{"formula": "amorphous Ir65B35", "case": "melt-quenched", "xc": "DFT-PBEsol", "remark": "a learned potential made the glass", "density of states at the Fermi level [states/(eV atom)]": 0.64}
{"formula": "Mo", "sg": "Im-3m", "case": "free-standing 1.42 nm thick (100) film, 9 atomic layers", "xc": "RPBE on rescaled r2SCAN geometries", "density of states at the Fermi level [states/(eV atom)]": 0.929}
{"formula": "titanium silicide (TiSi)", "sg": "Pnma, no. 62", "case": "unsupported 1.3-nm-thick nanosheet with (100) faces, made, 16-atomic-layer slab, Ti-terminated on both sides, unrelaxed spacing of 0.86 Å to the subsurface Si layer", "xc": "PBEsol on rescaled r2SCAN geometries", "density of states at the Fermi level [states/(eV atom)]": 0.386}
{"formula": "WC", "sg": "P-6m2", "case": "free-standing 0.83 nm diameter [10-10] nanowire, 26 atoms per repeat, as W13C13", "xc": "DFT-r2SCAN", "remark": "magnetic here, unlike the bulk, perhaps spuriously; another spin state competes", "density of states at the Fermi level [states/(eV atom)]": 0.305}
{"formula": "Ti-Al compound Ti3Al", "sg": "P63/mmc, no. 194", "case": "anti-site disordering, S_LRO = 0.75, versus 1 for the ordered crystal and 0 for random site occupancy", "xc": "DFT-PBEsol", "density of states at the Fermi level [states/(eV atom)]": 0.77, "energy above the perfect crystal [eV/atom]": 0.046}
{"formula": "Rh", "sg": "Fm-3m, no. 225", "case": "unsupported 1.76-nm-thick nanosheet with (111) faces, made, 8 atomic layers thick, top surface covered by an ordered hydrogen overlayer at 8 atoms nm⁻²", "xc": "DFT-r2SCAN", "remark": "magnetic here, unlike the bulk, perhaps spuriously; functionals differ widely on its moments", "density of states at the Fermi level (per atom of the conductor) [states/(eV atom)]": 1.38}
{"formula": "tantalum carbide (TaC)", "sg": "Fm-3m, no. 225", "case": "randomly located carbon vacancy defects (V_C), concentration 24% on the carbon sublattice, 12.0 per 100 sites overall", "xc": "DFT-PBEsol", "density of states at the Fermi level [states/(eV atom)]": 0.35}
{"formula": "ruthenium silicide (RuSi)", "sg": "Pm-3m, no. 221", "case": "oxygen atoms inserted at random interstitial positions, c = 11.8/100 per lattice site", "xc": "LDA on PBEsol geometries", "remark": "many defects may have changed form on relaxing; a cell changed shape, which a film might not allow", "density of states at the Fermi level [states/(eV atom)]": 0.25}
{"formula": "Os", "sg": "P63/mmc", "case": "free-standing 0.43 nm thick (0001) film, 2 atomic layers", "xc": "RPBE on rescaled r2SCAN geometries", "density of states at the Fermi level [states/(eV atom)]": 1.11}
{"formula": "Ru", "sg": "P63/mmc, no. 194", "case": "silicon atoms randomly occupying ruthenium lattice sites, c = 12.0/100 per lattice site", "xc": "r2SCAN on PBEsol geometries", "density of states at the Fermi level [states/(eV atom)]": 0.80}
{"formula": "a-Ni2Al3", "case": "quenched from the melt", "xc": "LDA on PBEsol geometries", "remark": "a learned potential made the glass", "density of states at the Fermi level [states/(eV atom)]": 0.33, "energy above the P-3m1 crystal [eV/atom]": 0.200}
{"formula": "Au", "sg": "Fm-3m, no. 225", "case": "isolated [111] nanowire with a diameter of 1.47 nm, made, 69 atoms/cell", "xc": "RPBE on rescaled r2SCAN geometries", "density of states at the Fermi level [states/(eV atom)]": 0.370}
{"formula": "NiAl", "sg": "Pm-3m", "case": "free-standing 0.42 nm diameter [111] nanowire, 6 atoms per repeat, as Al3Ni3", "xc": "PBEsol on rescaled r2SCAN geometries", "density of states at the Fermi level [states/(eV atom)]": 0.744}
{"formula": "W", "sg": "Im-3m, no. 229", "case": "isolated [110] nanowire with a diameter of 1.04 nm, made, 24 atoms/cell", "xc": "DFT-r2SCAN", "remark": "magnetic here, unlike the bulk, perhaps spuriously", "density of states at the Fermi level [states/(eV atom)]": 0.714}
{"formula": "niobium silicide (NbSi2)", "sg": "P6222, no. 180", "case": "silicon atoms randomly occupying niobium lattice sites, concentration 37% on the niobium sublattice, 12.2 per 100 sites overall", "xc": "LDA on PBEsol geometries", "remark": "the lattice partly rebuilt itself on relaxing", "density of states at the Fermi level [states/(eV atom)]": 0.34}
{"formula": "Al-Sc compound Al3Sc", "sg": "Pm-3m, no. 221", "case": "isolated [111] nanowire with a diameter of 1.31 nm, made, 56 atoms/cell, cell formula Al42Sc14", "xc": "PBEsol on rescaled r2SCAN geometries", "density of states at the Fermi level [states/(eV atom)]": 0.387}